Calculated properties

crystal, system, method, remark, result
amorphous SiO2 with 4.1 OH/nm², "reaction O-H* + SiH2(NEt2)2 → O-SiH2(NEt2)* + HNEt2 (first ligand exchange), 1.45 nm² supercell", r2SCAN+rVV10, not checked against measurements; one patch of a glass that a learned potential made, "E_ads of the unreacted molecule (negative = bound) -1.19 eV; ΔE_rxn from the separated reactants to the separated products -1.17 eV; reaction energy at the most stable site found, from separated reactants to separated products -1.38 eV"
clean InP(001)-(2×4) in the mixed-dimer model, "reaction SiH4(g) → SiH3* + H* (dissociative adsorption; SiH3 goes to the P atom and H to the In atom) at the two atoms of one dimer (bare In and bare P), 2.77 nm² supercell", r2SCAN+rVV10, not checked against measurements, "E_ads of the unreacted molecule (negative = bound) -0.22 eV; energy of reaction, from isolated reactants to product -0.72 eV"
"Si(100)-(2×1) slab fully H-capped at the dimers, one H per dimer atom", "etch step H2O2(g) → H2O (near the surface, with no covalent bond to it) + O (on the site's own Si and its neighbour Si), with the surface's Si-Si (the named bond) parted (the first reaction of H2O2 near the Si-Si dimer bond of (*Si)2(*SiH)Si(OH)), 1.18 nm² supercell", rev-vdW-DF2//r2SCAN+rVV10, not checked against measurements, "adsorption energy E_ads prior to reaction, with negative values for exothermic adsorption -0.37 eV; reaction energy referenced to the separated reactants -5.44 eV"
"hydroxylated monoclinic HfO2(-111), with 2.3 terminal OH and 2.3 bridging OH per nm²", "reaction O-H* + AlMe3 → O-AlMe2* + CH4 (first ligand exchange), 1.31 nm² cell", HSE06-D3(BJ)//r2SCAN+rVV10, not checked against measurements, "E_ads of the unreacted molecule (negative = bound) -2.23 eV; ΔE_rxn from the separated reactants to the separated products -3.22 eV; reaction energy at the most stable site found, from separated reactants to separated products -3.39 eV; reaction energy to the adsorbed product state, referenced to the separated reactants, before desorption -3.35 eV; energy needed to release the adsorbed product into the gas phase 0.13 eV"
otherwise H-passivated 4H-SiC(000-1), "reaction N2(g) → N2* (addition to dangling bonds; one N atom bonds to each site) at two neighbouring top atoms (bare C and bare C), 0.98 nm² supercell", r2SCAN+rVV10, not checked against measurements, "E_ads of the unreacted molecule (negative = bound) -0.12 eV; energy of reaction, from isolated reactants to product 0.11 eV"
"Ge(100)-(2×1), with one H on each dimer atom", "etch step (*Ge)2(*GeH)GeH + MeOH(g) → (*Ge)2(*GeH)Ge(OCH3) + H2(g) (MeOH replacing H), 1.28 nm² cell", HSE06-D3(BJ)//r2SCAN+rVV10 with a CCSD(T) cluster correction, not checked against measurements, adsorption energy ΔE_ads of the unreacted species (more negative = more strongly bound) -0.29 eV; ΔE (separated reactants → separated products) -0.14 eV; E(adsorbed products) − E(separated reactants) -0.21 eV; energy required to desorb the volatile reaction product 0.08 eV
uncovered monoclinic ZrO2(-111), "reaction Hf(NMe2)4 → Hf(NMe2)3* + NMe2* (dissociative adsorption), 1.33 nm² supercell", RPBE//r2SCAN+rVV10, not checked against measurements, "E_ads of the unreacted molecule (negative = bound) 0.00 eV; energy of reaction, from isolated reactants to product 0.42 eV; product energy referenced to the separated reactants, at the energetically preferred site found -0.40 eV"
"hydroxylated α-Al2O3(0001), with 15.3 bridging OH per nm²", "reaction O-H* + SiH2(NHtBu)2 → O-SiH2(NHtBu)* + tBuNH2 (first ligand exchange), 1.37 nm² cell", RPBE//r2SCAN+rVV10, not checked against measurements, "E_ads of the unreacted molecule (negative = bound) 0.43 eV; ΔE_rxn from the separated reactants to the separated products -0.01 eV; reaction energy at the most stable site found, from separated reactants to separated products -0.31 eV; reaction energy to the adsorbed product state, referenced to the separated reactants, before desorption 0.12 eV; energy needed to release the adsorbed product into the gas phase -0.13 eV"
non-crystalline Si3N4 with surface concentrations [NH2] = 4.3 nm⁻² and [NH] = 4.3 nm⁻², "etch step (*N)2Si(OH)2 + H2O(g) → (*N)Si(OH)3 + *NH (H2O breaking the Si-N back bond; once the site has reacted with 1 H2O), Si site with initial bond lengths Si-O 1.63, 1.66 Å and Si-N 1.75, 1.79 Å, breaking the 1.75 Å bond, 1.16 nm² cell", r2SCAN+rVV10, "not checked against measurements; one patch of a glass that a learned potential made; one site of one small amorphous model; the surface is metastable, as it has a lower form", adsorption energy ΔE_ads of the unreacted species (more negative = more strongly bound) -0.61 eV; net energy change from non-interacting reactants to product at the preferred site among those tested -1.30 eV
Cl-terminated Si(001)-(2×1), "reaction SiH4(g) + Cl* → H* + SiH3Cl(g) (exchange with a surface group; the two bonds swap partners) at a surface Ge atom next to Ge, 2.36 nm² supercell", rev-vdW-DF2//r2SCAN+rVV10, not checked against measurements, E_ads of the unreacted molecule (negative = bound) -0.13 eV